We ran PBEsol on r2SCAN geometries on an extra Al atom in amorphous W2N (relaxed from the largest voids, mean over sites) (remark: the same calculation in r2SCAN missed its lab check; a learned potential made the glass; other atoms move most in some hops; the glass settled further at some sites; single hops understate the barrier to diffusion) and found that its single-hop diffusion barrier, easiest hop is 1.78 eV and its formation energy of the saddle-point configuration of the lowest-barrier hop, with μ_Al = E(bulk Al) is 1.49 eV.
We ran RPBE on r2SCAN geometries on an extra Ru atom in amorphous Ti42Si8N50 (relaxed from the largest voids, mean over sites) (remark: the same calculation in r2SCAN missed its lab check; a learned potential made the glass; some hops end in hardly any well; single hops understate the barrier to diffusion) and found that its single-hop diffusion barrier, easiest hop is 0.90 eV and its formation energy of the saddle-point configuration of the lowest-barrier hop, with μ_Ru = E(bulk Ru) is 1.82 eV.
We ran PBEsol on r2SCAN geometries on an extra La atom in amorphous TaN (relaxed from the largest voids, mean over sites) (remark: the same calculation in r2SCAN missed its lab check; a learned potential made the glass; other atoms move most in some hops; some hops end in hardly any well; single hops understate the barrier to diffusion) and found that its single-hop diffusion barrier, easiest hop is 2.48 eV and its formation energy of the saddle-point configuration of the lowest-barrier hop, with μ_La = E(bulk La) is 1.77 eV.
We ran r2SCAN meta-GGA on an added Cu atom in a-Mo2C (relaxed from the largest voids, mean over sites) (remark: this method missed its lab check; a learned potential made the glass; single hops understate the barrier to diffusion) and found that its single-hop diffusion barrier, easiest hop is 1.42 eV and its formation energy of the saddle-point configuration of the lowest-barrier hop, with μ_Cu = E(bulk Cu) is 2.60 eV.
We ran PBEsol on r2SCAN geometries on an extra Al atom in amorphous Ta2N (relaxed from the largest voids, mean over sites) (remark: the same calculation in r2SCAN missed its lab check; a learned potential made the glass; a lower path may be missing; other atoms move most in some hops; the glass settled further at some sites; single hops understate the barrier to diffusion) and found that its single-hop diffusion barrier, easiest hop is 1.98 eV and its formation energy of the saddle-point configuration of the lowest-barrier hop, with μ_Al = E(bulk Al) is 1.88 eV.
We ran PBEsol on r2SCAN geometries on an added Al atom in a-Cu50Zr50 (relaxed from the largest voids, mean over sites) (remark: the same calculation in r2SCAN missed its lab check; a learned potential made the glass; other atoms move most in some hops; single hops understate the barrier to diffusion) and found that its single-hop diffusion barrier, easiest hop is 0.67 eV.
We ran PBEsol on r2SCAN geometries on an extra Ir atom in amorphous Ti42C17N41 (relaxed from the largest voids, mean over sites) (remark: the same calculation in r2SCAN missed its lab check; a learned potential made the glass; single hops understate the barrier to diffusion) and found that its single-hop diffusion barrier, easiest hop is 1.27 eV and its formation energy of the saddle-point configuration of the lowest-barrier hop, with μ_Ir = E(bulk Ir) is 1.85 eV.
We ran RPBE on r2SCAN geometries on an extra Rh atom in amorphous Ti37Al27C36 (relaxed from the largest voids, mean over sites) (remark: the same calculation in r2SCAN missed its lab check; a learned potential made the glass; other atoms move most in some hops; some hops don't start from their lowest state; single hops understate the barrier to diffusion) and found that its single-hop diffusion barrier, easiest hop is 0.70 eV and its formation energy of the saddle-point configuration of the lowest-barrier hop, with μ_Rh = E(bulk Rh) is -0.61 eV.
When an extra Al atom in amorphous Ti42Si8N50 (relaxed from the largest voids, mean over sites) is calculated with r2SCAN meta-GGA (remark: this method missed its lab check; a learned potential made the glass; single hops understate the barrier to diffusion), the single-hop diffusion barrier, easiest hop is 1.46 eV and the formation energy of the saddle-point configuration of the lowest-barrier hop, with μ_Al = E(bulk Al) is 1.11 eV.
When an added Ag atom in a-Hf41Si11N48 (relaxed from the largest voids, mean over sites) is calculated with RPBE on r2SCAN geometries (remark: the same calculation in r2SCAN missed its lab check; a learned potential made the glass; single hops understate the barrier to diffusion), the single-hop diffusion barrier, easiest hop is 1.09 eV and the formation energy of the saddle-point configuration of the lowest-barrier hop, with μ_Ag = E(bulk Ag) is 2.25 eV.
We ran r2SCAN meta-GGA on an extra Rh atom in amorphous W2N (relaxed from the largest voids, mean over sites) (remark: this method missed its lab check; a learned potential made the glass; the glass settled further at some sites; single hops understate the barrier to diffusion) and found that its single-hop diffusion barrier, easiest hop is 1.77 eV and its formation energy of the saddle-point configuration of the lowest-barrier hop, with μ_Rh = E(bulk Rh) is 1.56 eV.
We ran PBEsol on r2SCAN geometries on an added Al atom in a-Ta39Al14N47 (relaxed from the largest voids, mean over sites) (remark: the same calculation in r2SCAN missed its lab check; a learned potential made the glass; single hops understate the barrier to diffusion) and found that its single-hop diffusion barrier, easiest hop is 1.23 eV and its formation energy of the saddle-point configuration of the lowest-barrier hop, with μ_Al = E(bulk Al) is 1.85 eV.
We ran RPBE on r2SCAN geometries on an added Zn atom in a-Ti42C17N41 (relaxed from the largest voids, mean over sites) (remark: the same calculation in r2SCAN missed its lab check; a learned potential made the glass; single hops understate the barrier to diffusion) and found that its single-hop diffusion barrier, easiest hop is 0.79 eV and its formation energy of the saddle-point configuration of the lowest-barrier hop, with μ_Zn = E(bulk Zn) is 1.57 eV.
We ran r2SCAN meta-GGA on an added Rh atom in a-Ta40W35Si25 (relaxed from the largest voids, mean over sites) (remark: this method missed its lab check; a learned potential made the glass; other atoms move most in some hops; the glass settled further at some sites; single hops understate the barrier to diffusion) and found that its single-hop diffusion barrier, easiest hop is 1.34 eV and its formation energy of the saddle-point configuration of the lowest-barrier hop, with μ_Rh = E(bulk Rh) is 0.83 eV.
We ran RPBE on r2SCAN geometries on an added Rh atom in a-WSi2 (relaxed from the largest voids, mean over sites) (remark: the same calculation in r2SCAN missed its lab check; a learned potential made the glass; a lower path may be missing; other atoms move most in some hops; single hops understate the barrier to diffusion) and found that its single-hop diffusion barrier, easiest hop is 1.20 eV and its formation energy of the saddle-point configuration of the lowest-barrier hop, with μ_Rh = E(bulk Rh) is -0.65 eV.
We ran r2SCAN meta-GGA on an added Al atom in a-NbN (relaxed from the largest voids, mean over sites) (remark: this method missed its lab check; a learned potential made the glass; the glass settled further at some sites; single hops understate the barrier to diffusion) and found that its single-hop diffusion barrier, easiest hop is 1.64 eV and its formation energy of the saddle-point configuration of the lowest-barrier hop, with μ_Al = E(bulk Al) is 1.53 eV.
We ran r2SCAN meta-GGA on an extra Li atom in amorphous Ti37Al27C36 (relaxed from the largest voids, mean over sites) (remark: this method missed its lab check; a learned potential made the glass; single hops understate the barrier to diffusion) and found that its single-hop diffusion barrier, easiest hop is 0.95 eV and its formation energy of the saddle-point configuration of the lowest-barrier hop, with μ_Li = E(bulk Li) is 1.12 eV.
When an added B atom in a-Ta50Si20N30 (relaxed from the largest voids, mean over sites) is calculated with RPBE on r2SCAN geometries (remark: the same calculation in r2SCAN missed its lab check; a learned potential made the glass; the glass settled further at some sites; some hops don't start from their lowest state; single hops understate the barrier to diffusion), the single-hop diffusion barrier, easiest hop is 0.86 eV and the formation energy of the saddle-point configuration of the lowest-barrier hop, with μ_B = E(bulk B) is 1.27 eV.
When an added Ti atom in a-Cu50Ta50 (relaxed from the largest voids, mean over sites) is calculated with PBEsol on r2SCAN geometries (remark: the same calculation in r2SCAN missed its lab check; a learned potential made the glass; some hops end in hardly any well; single hops understate the barrier to diffusion), the single-hop diffusion barrier, easiest hop is 1.33 eV.
We ran RPBE on r2SCAN geometries on an extra Al atom in amorphous Pd80Si20 (relaxed from the largest voids, mean over sites) (remark: the same calculation in r2SCAN missed its lab check; a learned potential made the glass; other atoms move most in some hops; single hops understate the barrier to diffusion) and found that its single-hop diffusion barrier, easiest hop is 0.55 eV.
When an added Si atom in a-W36Si14N50 (relaxed from the largest voids, mean over sites) is calculated with r2SCAN meta-GGA (remark: this method missed its lab check; a learned potential made the glass; a lower path may be missing; other atoms move most in some hops; some hops don't start from their lowest state; single hops understate the barrier to diffusion), the single-hop diffusion barrier, easiest hop is 1.31 eV and the formation energy of the saddle-point configuration of the lowest-barrier hop, with μ_Si = E(bulk Si) is 1.34 eV.
We ran r2SCAN meta-GGA on an added La atom in a-Ta50Si20N30 (relaxed from the largest voids, mean over sites) (remark: this method missed its lab check; a learned potential made the glass; some hops end in hardly any well; single hops understate the barrier to diffusion) and found that its single-hop diffusion barrier, easiest hop is 1.38 eV and its formation energy of the saddle-point configuration of the lowest-barrier hop, with μ_La = E(bulk La) is 2.53 eV.
We ran PBEsol on r2SCAN geometries on an added Nb atom in a-Ti37Al27C36 (relaxed from the largest voids, mean over sites) (remark: the same calculation in r2SCAN missed its lab check; a learned potential made the glass; other atoms move most in some hops; single hops understate the barrier to diffusion) and found that its single-hop diffusion barrier, easiest hop is 1.26 eV and its formation energy of the saddle-point configuration of the lowest-barrier hop, with μ_Nb = E(bulk Nb) is 1.12 eV.
We ran RPBE on r2SCAN geometries on an added W atom in a-Ti42Si8N50 (relaxed from the largest voids, mean over sites) (remark: the same calculation in r2SCAN missed its lab check; a learned potential made the glass; the glass settled further at some sites; single hops understate the barrier to diffusion) and found that its single-hop diffusion barrier, easiest hop is 1.72 eV and its formation energy of the saddle-point configuration of the lowest-barrier hop, with μ_W = E(bulk W) is 2.83 eV.
When an extra Hg atom in amorphous Pd78Cu6Si16 (relaxed from the largest voids, mean over sites) is calculated with PBEsol on r2SCAN geometries (remark: the same calculation in r2SCAN missed its lab check; a learned potential made the glass; single hops understate the barrier to diffusion), the single-hop diffusion barrier, easiest hop is 0.80 eV.
We ran r2SCAN meta-GGA on an extra Au atom in amorphous Zr61Ni39 (relaxed from the largest voids, mean over sites) (remark: this method missed its lab check; a learned potential made the glass; single hops understate the barrier to diffusion) and found that its single-hop diffusion barrier, easiest hop is 0.89 eV.
When an added Ti atom in a-NbN (relaxed from the largest voids, mean over sites) is calculated with PBEsol on r2SCAN geometries (remark: the same calculation in r2SCAN missed its lab check; a learned potential made the glass; some hops end in hardly any well; the glass settled further at some sites; single hops understate the barrier to diffusion), the single-hop diffusion barrier, easiest hop is 1.48 eV and the formation energy of the saddle-point configuration of the lowest-barrier hop, with μ_Ti = E(bulk Ti) is -0.25 eV.
We ran r2SCAN meta-GGA on an added Zn atom in a-Ti37Al27C36 (relaxed from the largest voids, mean over sites) (remark: this method missed its lab check; a learned potential made the glass; a lower path may be missing; the glass settled further at some sites; some hops end in hardly any well; single hops understate the barrier to diffusion) and found that its single-hop diffusion barrier, easiest hop is 0.95 eV and its formation energy of the saddle-point configuration of the lowest-barrier hop, with μ_Zn = E(bulk Zn) is 1.35 eV.
We ran r2SCAN meta-GGA on an added Na atom in a-W2N (relaxed from the largest voids, mean over sites) (remark: this method missed its lab check; a learned potential made the glass; other atoms move most in some hops; single hops understate the barrier to diffusion) and found that its single-hop diffusion barrier, easiest hop is 1.74 eV and its formation energy of the saddle-point configuration of the lowest-barrier hop, with μ_Na = E(bulk Na) is 2.44 eV.
When an added Ge atom in a-Ta36Si14N50 (relaxed from the largest voids, mean over sites) is calculated with r2SCAN meta-GGA (remark: this method missed its lab check; a learned potential made the glass; the glass settled further at some sites; other atoms move most in some hops; single hops understate the barrier to diffusion), the single-hop diffusion barrier, easiest hop is 1.32 eV and the formation energy of the saddle-point configuration of the lowest-barrier hop, with μ_Ge = E(bulk Ge) is 2.60 eV.
When an added Ta atom in a-MoN (relaxed from the largest voids, mean over sites) is calculated with r2SCAN meta-GGA (remark: this method missed its lab check; a learned potential made the glass; some hops end in hardly any well; other atoms move most in some hops; single hops understate the barrier to diffusion), the single-hop diffusion barrier, easiest hop is 1.85 eV and the formation energy of the saddle-point configuration of the lowest-barrier hop, with μ_Ta = E(bulk Ta) is 0.45 eV.
We ran PBEsol on r2SCAN geometries on an added Ti atom in a-Ta50Si20N30 (relaxed from the largest voids, mean over sites) (remark: the same calculation in r2SCAN missed its lab check; a learned potential made the glass; other atoms move most in some hops; single hops understate the barrier to diffusion) and found that its single-hop diffusion barrier, easiest hop is 2.02 eV and its formation energy of the saddle-point configuration of the lowest-barrier hop, with μ_Ti = E(bulk Ti) is 0.82 eV.